Computed values

Calculations on boron monoselenide (BSe) in P6_3/mmc with r²SCAN+rVV10 yield a density of states within about 0.2 eV of the Fermi level of 0.174 states/eV per atom, a mean Fermi velocity of 11.00 10⁵ m/s, a shear modulus (Hill average) of 89.26 GPa, a Young's modulus (Hill average) of 210.1 GPa, an energy relative to the R3m structure of 1259 meV/atom and a Poisson's ratio (Hill average) of 0.177.
With vdW-DF2, we obtain for ZrTa3Pt2Ge4 in Cm a density of states within about 0.2 eV of the Fermi level of 0.386 states/eV per atom.
Calculations on V3Hf3GeSi2 in P-62m with optB86b-vdW yield a density of states within about 0.2 eV of the Fermi level of 0.699 states/eV per atom.
With HSE, we obtain for In4Ga2AlAs7 in C2 (biaxial ε∥ = +1.6%, (001) plane) a longest distance from In to its first shell of neighbours of 2.662 Å and a strain normal to the (001) plane of -1.111 %.